First-principles data

| Crystal | Space group | Case | Theory | Substitution energy [eV] |
|---|---|---|---|---|
| SbTeSe | C2/m | Pb substituting for Sb, 1 in 12 | GGA-PBEsol | 0.09 |